{"formula": "Si2CGe", "sg": "Pmn21", "xc": "DFT-PBEsol", "volume per atom [Å3/atom]": 14.7}
{"formula": "intermetallic AgCuAl(100) surface", "sg": "Imm2", "case": "9.1 Å thick", "xc": "DFT-PBEsol", "electronic density of states near the Fermi level (within about 0.2 eV) [states/eV per atom]": 0.407}
{"formula": "intermetallic Ru2Al3", "case": "slab model of the (001) surface, ≈7-Å-thick layer", "xc": "DFT-PBEsol", "calculated Eg [eV]": 0.00}
{"formula": "hexagonal close-packed elemental ruthenium(10-10) surface", "case": "11.8 Å thick", "xc": "PW91", "E_vac − EF [eV]": 4.94, "measured": "work function = 4.6 eV (single crystal, (10-10) face, recommended from several methods)"}